{"formula": "beta-gallium oxide", "sg": "No. 12", "case": "(Li_Ga–Li_Ga) defect complex", "xc": "r2SCAN", "remark": "the host may rearrange around Li_Ga–Li_Ga(+1)", "transition level above valence band (+1/0) [eV]": 0.26}
{"formula": "monoclinic ordered MgTe0.5Se0.5", "sg": "No. 8", "case": "F_Te, at (0.43, 0, 0.8), Wyckoff 2a", "xc": "HSE06", "transition level above valence band (+1/0) [eV]": 2.46, "transition level below conduction band (+1/0) [eV]": 0.55, "transition level above valence band (0/-1) [eV]": 2.48, "transition level below conduction band (0/-1) [eV]": 0.53}
{"formula": "hexagonal lanthanum fluoride selenide (LaSeF)", "sg": "No. 194", "case": "Se_F", "xc": "HSE06", "transition level above valence band (+3/+2) [eV]": 0.53, "transition level below conduction band (+3/+2) [eV]": 2.10, "transition level above valence band (+2/+1) [eV]": 0.54, "transition level below conduction band (+2/+1) [eV]": 2.09, "transition level above valence band (+1/-1) [eV]": 1.59, "transition level below conduction band (+1/-1) [eV]": 1.04}
{"formula": "rhombohedral RbLuO2", "sg": "No. 166", "case": "Zr_Lu", "xc": "DD-RSH-CAM", "remark": "further charges may be stable", "transition level above valence band (+1/0) [eV]": 6.11, "transition level below conduction band (+1/0) [eV]": 0.60}
{"formula": "monoclinic ordered CuInSe0.5S1.5", "sg": "No. 5", "case": "H_i", "xc": "r2SCAN with HSE06 band edges", "remark": "further charges may be stable", "transition level above valence band (+1/-1) [eV]": 1.07, "transition level below conduction band (+1/-1) [eV]": 0.02}
{"formula": "thoreaulite (SnTa2O6)", "case": "O_i", "xc": "r2SCAN with HSE06 band edges", "remark": "further charges may be stable", "transition level above valence band (0/-2) [eV]": 1.58, "transition level below conduction band (0/-2) [eV]": 1.45}
{"formula": "monoclinic HfO2", "sg": "P21/c", "case": "S on O's site next to interstitial H", "xc": "r2SCAN", "remark": "S_O–H_i(+5) may not be converged; a level of S_O–H_i may be missing", "transition level above valence band (+5/+3) [eV]": 0.43}
{"formula": "beta-silicon nitride", "case": "(C_N–Al_Si) defect complex", "xc": "PBE0", "transition level above valence band (+1/0) [eV]": 0.60, "transition level above valence band (0/-1) [eV]": 2.32, "transition level above valence band (-1/-2) [eV]": 3.37}
{"formula": "orthorhombic La2Zn2O5", "sg": "No. 62", "case": "Li_Zn, at (0, 0, 0), Wyckoff 4a", "xc": "DD-RSH-CAM", "transition level above valence band (+1/-1) [eV]": 0.84, "transition level below conduction band (+1/-1) [eV]": 3.88}
{"formula": "rhombohedral ordered PbZr0.5Ti0.5O3", "sg": "No. 160", "case": "La_Pb, at (0, 0, 0.5), Wyckoff 3a", "xc": "HSE06", "remark": "further charges may be stable", "transition level above valence band (+1/0) [eV]": 3.32, "transition level below conduction band (+1/0) [eV]": 0.58}
{"formula": "triclinic Pb2B2O5", "sg": "No. 1", "case": "C_O, at (0.9, 0.43, 0.41), Wyckoff 1a", "xc": "r2SCAN with HSE06 band edges", "remark": "further charges may be stable", "transition level above valence band (+4/+3) [eV]": 1.60, "transition level below conduction band (+4/+3) [eV]": 2.17, "transition level above valence band (+3/+1) [eV]": 2.10, "transition level below conduction band (+3/+1) [eV]": 1.66, "transition level above valence band (+1/0) [eV]": 2.26, "transition level below conduction band (+1/0) [eV]": 1.51}
{"formula": "hexagonal Y3CuGeSe7", "sg": "No. 173", "case": "V_Ge", "xc": "HSE06", "transition level above valence band (+2/+1) [eV]": 0.80, "transition level below conduction band (+2/+1) [eV]": 1.26, "transition level above valence band (+1/0) [eV]": 0.87, "transition level below conduction band (+1/0) [eV]": 1.19, "transition level above valence band (0/-2) [eV]": 1.01, "transition level below conduction band (0/-2) [eV]": 1.05}
{"formula": "Be2Ge2AsP3", "sg": "C2", "case": "P vacancy, site 2b at 0 0.78 0.5", "xc": "r2SCAN with HSE06 band edges", "transition level above valence band (+1/0) [eV]": 0.65, "transition level below conduction band (+1/0) [eV]": 0.83, "transition level above valence band (0/-1) [eV]": 1.03, "transition level below conduction band (0/-1) [eV]": 0.45}
{"formula": "monoclinic La2ZnPtO6", "sg": "No. 14", "case": "H_i", "xc": "HSE06", "transition level above valence band (+1/-1) [eV]": 2.32, "transition level below conduction band (+1/-1) [eV]": 1.03}
{"formula": "hexagonal lanthanum fluorocarbonate (La(CO3)F)", "sg": "No. 189", "case": "V_F", "xc": "HSE06", "remark": "The perfect crystal gains by a distortion that a defect or a carrier set off in another calculation, so it is probably unstable at 0 K, and these numbers are for the undistorted form; From another starting structure this defect rearranged the whole cell, so a lower form exists, its energies are upper limits, and its levels may be wrong", "transition level above valence band (+1/0) [eV]": 4.95, "transition level below conduction band (+1/0) [eV]": 1.89, "transition level above valence band (0/-1) [eV]": 5.86, "transition level below conduction band (0/-1) [eV]": 0.98}
{"formula": "trigonal Bi4In2S9", "sg": "No. 165", "case": "Bi_i", "xc": "HSE06", "transition level above valence band (+3/+1) [eV]": 1.06, "transition level below conduction band (+3/+1) [eV]": 0.19}
{"formula": "orthorhombic boron thiophosphate (BPS4)", "sg": "No. 23", "case": "Be_B", "xc": "HSE06", "remark": "further charges may be stable", "transition level above valence band (0/-1) [eV]": 0.66, "transition level below conduction band (0/-1) [eV]": 2.43}
{"formula": "quartz-type germanium dioxide", "case": "(V_O–V_O) defect complex", "xc": "r2SCAN", "remark": "at or just beyond a band edge in HSE06", "transition level above valence band (-1/-2) [eV]": 4.54}
{"formula": "c-silicon", "case": "(Co_i–C_Si) defect complex", "xc": "r2SCAN", "transition level above valence band (+1/0) [eV]": -0.04}
{"formula": "monoclinic Ba2CaAl2P4", "sg": "No. 12", "case": "La_Ba", "xc": "DD-RSH-CAM", "transition level above valence band (+1/0) [eV]": 1.11, "transition level below conduction band (+1/0) [eV]": 0.02}
{"formula": "monoclinic K2ZrGe2O7", "sg": "No. 15", "case": "Nb_Zr", "xc": "DD-RSH-CAM", "transition level above valence band (+1/0) [eV]": 5.14, "transition level below conduction band (+1/0) [eV]": 2.81, "transition level above valence band (0/-3) [eV]": 7.10, "transition level below conduction band (0/-3) [eV]": 0.85}
{"formula": "orthorhombic Sr3AlAs3", "sg": "No. 64", "case": "Se_As, Wyckoff position 16g (0.16, 0.2, 0.62)", "xc": "HSE06", "transition level above valence band (+1/0) [eV]": 1.55, "transition level below conduction band (+1/0) [eV]": 0.03}
{"formula": "B4 magnesium selenide", "case": "F_Se", "xc": "HSE06", "transition level above valence band (+1/0) [eV]": 2.98, "transition level below conduction band (+1/0) [eV]": 0.70, "transition level above valence band (0/-1) [eV]": 3.22, "transition level below conduction band (0/-1) [eV]": 0.47}
{"formula": "triclinic ZnIn2Se2S2", "sg": "No. 1", "case": "N_S, at (0.35, 0.37, 0.25), Wyckoff 1a", "xc": "HSE06", "transition level above valence band (0/-1) [eV]": 1.13, "transition level below conduction band (0/-1) [eV]": 1.05}